First-principles data

- 2H-molybdenum disulphide, Mn_i center: r2SCAN+rVV10 with HSE06 band edges (remark: a lower state may be missing; a charge may not be stable) lowest stable defect charge state -2 e